r2SCAN predicts that HoGa3 (space group Pm-3m) has a Ho 5d orbital occupancy per atom of 2.5, a centroid of the occupied Ho 5d PDOS (E_F = 0) of -2.77 eV, a Ga 4s orbital occupancy per atom of 1.1, a centroid of the occupied Ga 4s PDOS (E_F = 0) of -6.12 eV, a Ga 4p orbital occupancy per atom of 1.9 and a centroid of the occupied Ga 4p PDOS (E_F = 0) of -3.32 eV.

r2SCAN+rVV10 predicts that HAsTeO5 (space group P21/c) has a H 1s orbital occupancy per atom of 0.3, a VBM-referenced center of mass of the occupied H 1s partial DOS of -6.88 eV, an As 4s orbital occupancy per atom of 0.6, a VBM-referenced center of mass of the occupied As 4s partial DOS of -9.16 eV, an As 4p orbital occupancy per atom of 1.2 and a VBM-referenced center of mass of the occupied As 4p partial DOS of -5.16 eV.

r2SCAN predicts that SrCa2F7 (space group Cm) has a F 2p orbital occupancy per atom of 5.7 and a VBM-referenced center of mass of the occupied F 2p partial DOS of -1.28 eV.

r2SCAN predicts that BaNiSbH2 (space group P63/mmc) has a Ba 5p orbital occupancy per atom of 6.0, a centroid of the occupied Ba 5p PDOS (E_F = 0) of -13.07 eV, a Ni 3d orbital occupancy per atom of 8.9, a centroid of the occupied Ni 3d PDOS (E_F = 0) of -2.05 eV, a Sb 5s orbital occupancy per atom of 1.8 and a centroid of the occupied Sb 5s PDOS (E_F = 0) of -9.09 eV.

r2SCAN predicts that Zr4CuZn (space group I422) has a Zr 4d orbital occupancy per atom of 3.2, a centroid of the occupied Zr 4d PDOS (E_F = 0) of -1.25 eV, a Cu 3d orbital occupancy per atom of 9.7, a centroid of the occupied Cu 3d PDOS (E_F = 0) of -3.40 eV, a Zn 3d orbital occupancy per atom of 9.9 and a centroid of the occupied Zn 3d PDOS (E_F = 0) of -7.24 eV.

r2SCAN predicts that NbZnGa2 (space group I-4m2) has a Nb 4d orbital occupancy per atom of 4.7, a centroid of the occupied Nb 4d PDOS (E_F = 0) of -2.01 eV, a Zn 3d orbital occupancy per atom of 9.9, a centroid of the occupied Zn 3d PDOS (E_F = 0) of -7.22 eV, a Ga 4s orbital occupancy per atom of 1.1 and a centroid of the occupied Ga 4s PDOS (E_F = 0) of -6.35 eV.

r2SCAN predicts that BaAgAu2Ga (space group I-4m2) has a Ga 4s orbital occupancy per atom of 1.6, a centroid of the occupied Ga 4s PDOS (E_F = 0) of -5.84 eV, a Ga 4p orbital occupancy per atom of 2.4 and a centroid of the occupied Ga 4p PDOS (E_F = 0) of -2.87 eV.

r2SCAN+rVV10 gives HfTe2 (hafnium ditelluride) (space group R-3m) a Hf 5d orbital occupancy per atom of 2.8, a Te 5s orbital occupancy per atom of 1.8, a centroid of the occupied Te 5s PDOS (E_F = 0) of -11.25 eV, a Te 5p orbital occupancy per atom of 4.4 and a centroid of the occupied Te 5p PDOS (E_F = 0) of -2.82 eV.

r2SCAN gives La5Ir19P12 (space group P-62m) a P 3p orbital occupancy per atom of 3.4 and a centroid of the occupied P 3p PDOS (E_F = 0) of -6.20 eV.

r2SCAN predicts that RaPtPoO6 (space group P312) has a Pt 5d orbital occupancy per atom of 7.5, a VBM-referenced center of mass of the occupied Pt 5d partial DOS of -3.76 eV, a Po 6p orbital occupancy per atom of 1.4, a VBM-referenced center of mass of the occupied Po 6p partial DOS of -5.14 eV, an O 2p orbital occupancy per atom of 5.0 and a VBM-referenced center of mass of the occupied O 2p partial DOS of -2.94 eV.

r2SCAN predicts that PuMnGe (space group P63/mmc) has a Ge 4s orbital occupancy per atom of 1.2, a centroid of the occupied Ge 4s PDOS (E_F = 0) of -8.89 eV, a Ge 4p orbital occupancy per atom of 2.9 and a centroid of the occupied Ge 4p PDOS (E_F = 0) of -2.77 eV.

r2SCAN gives Zr2Au3Al5 (space group Cmc21) a Zr 4d orbital occupancy per atom of 3.2, a centroid of the occupied Zr 4d PDOS (E_F = 0) of -2.43 eV, an Au 5d orbital occupancy per atom of 9.5, a centroid of the occupied Au 5d PDOS (E_F = 0) of -6.47 eV, an Al 3p orbital occupancy per atom of 2.4 and a centroid of the occupied Al 3p PDOS (E_F = 0) of -4.06 eV.

r2SCAN+rVV10 gives La4IrPS2 (space group P2/m) a P 3p orbital occupancy per atom of 3.8, a centroid of the occupied P 3p PDOS (E_F = 0) of -2.47 eV, a S 3p orbital occupancy per atom of 4.6 and a centroid of the occupied S 3p PDOS (E_F = 0) of -4.23 eV.

r2SCAN predicts that LaNi5Zn7 (space group Imm2) has a Zn 3d orbital occupancy per atom of 10 and a centroid of the occupied Zn 3d PDOS (E_F = 0) of -7.54 eV.

r2SCAN gives Ca4O3F2 (space group C2/m) an O 2p orbital occupancy per atom of 5.4, a VBM-referenced center of mass of the occupied O 2p partial DOS of -0.75 eV, a F 2p orbital occupancy per atom of 5.8 and a VBM-referenced center of mass of the occupied F 2p partial DOS of -4.29 eV.

r2SCAN+U predicts that AlMoO(PO4)2 (space group P4/ncc) has an O 2p orbital occupancy per atom of 5.0 and a VBM-referenced center of mass of the occupied O 2p partial DOS of -3.78 eV.

r2SCAN+rVV10 gives rock-salt gadolinium monotelluride a Gd 5d orbital occupancy per atom of 2.3, a Gd 4f orbital occupancy per atom of 7.1, a centroid of the occupied Gd 4f PDOS (E_F = 0) of -6.32 eV, a Te 5s orbital occupancy per atom of 1.6, a centroid of the occupied Te 5s PDOS (E_F = 0) of -12.75 eV and a Te 5p orbital occupancy per atom of 4.4.

r2SCAN gives SrHfO3 (strontium hafnate) (space group P4/mbm) a Hf 5d orbital occupancy per atom of 1.8, a VBM-referenced center of mass of the occupied Hf 5d partial DOS of -2.85 eV, an O 2p orbital occupancy per atom of 5.1 and a VBM-referenced center of mass of the occupied O 2p partial DOS of -1.79 eV.

r2SCAN+rVV10 predicts that RhGeS3 (space group P21/m) has a Rh 4d orbital occupancy per atom of 7.8, a centroid of the occupied Rh 4d PDOS (E_F = 0) of -2.93 eV, a Ge 4s orbital occupancy per atom of 1.5, a centroid of the occupied Ge 4s PDOS (E_F = 0) of -8.19 eV, a Ge 4p orbital occupancy per atom of 2.1 and a S 3p orbital occupancy per atom of 4.4.

r2SCAN+rVV10 predicts that ZrSnS4 (space group Pmn21) has a Zr 4d orbital occupancy per atom of 2.5, a Sn 5s orbital occupancy per atom of 1.2, a VBM-referenced center of mass of the occupied Sn 5s partial DOS of -8.00 eV, a Sn 5p orbital occupancy per atom of 2.0, a S 3p orbital occupancy per atom of 4.6 and a VBM-referenced center of mass of the occupied S 3p partial DOS of -2.16 eV.

r2SCAN predicts that Pd5Pt4Ga4 (space group I4/m) has a Ga 4p orbital occupancy per atom of 2.1 and a centroid of the occupied Ga 4p PDOS (E_F = 0) of -4.31 eV.

r2SCAN predicts that HoV6Sn6 (space group P6/mmm) has a Sn 5p orbital occupancy per atom of 2.9 and a centroid of the occupied Sn 5p PDOS (E_F = 0) of -2.99 eV.

r2SCAN predicts that Ba4GaSb (space group Pnma) has a Sb 5s orbital occupancy per atom of 1.8, a centroid of the occupied Sb 5s PDOS (E_F = 0) of -8.96 eV, a Sb 5p orbital occupancy per atom of 4.9 and a centroid of the occupied Sb 5p PDOS (E_F = 0) of -2.23 eV.

r2SCAN gives KBeScS3 (space group Cmcm) a K 3p orbital occupancy per atom of 6.0, a VBM-referenced center of mass of the occupied K 3p partial DOS of -13.11 eV, a Sc 3d orbital occupancy per atom of 1.6, a S 3p orbital occupancy per atom of 4.8 and a VBM-referenced center of mass of the occupied S 3p partial DOS of -2.10 eV.